First-principles data

Calculations on Ni6RhZn [Fmmm] with DFT-r2SCAN yield a ⟨V_Bader⟩(Ni) of 10.8 Å3, a ⟨V_Bader⟩(Rh) of 14.8 Å3 and a ⟨V_Bader⟩(Zn) of 10.5 Å3.

Calculations on rhombohedral Rb4AcU3Te8 [R-3m] with r²SCAN+rVV10 yield a depth of the other spin channel's band edge below the valence band maximum of 1.55 eV and an onset of opposite-spin states above the bottom of the conduction band of 0.35 eV.

With DFT-HSE06, we obtain for trigonal Cs3Mg2PuCl9 [P-3m1] a computed band gap of 1.5 eV.

With DFT-r2SCAN, we obtain for orthorhombic SrAgAl [Pnma] a partial DOS of Sr 4d states at EF per eV and Sr atom of 0.33, a partial DOS of Ag 4d states at EF per eV and Ag atom of 0.035 and a partial DOS of Al 3p states at EF per eV and Al atom of 0.49.